{"compound": "baddeleyite-type hafnium oxide", "system": "titanium–aluminum complex (Ti_Hf–Al_Hf), charge 0, spin 1/2, about C1 symmetry, nucleus: Hf with 7 O at 2.02 to 2.26 Å, 2.26 Å from the atom with the most spin", "method": "DD-PBE0 on HSE06 geometries", "remark": "a lower, rearranged state exists", "net spin on the atom (in its Voronoi cell) [electrons]": -0.009}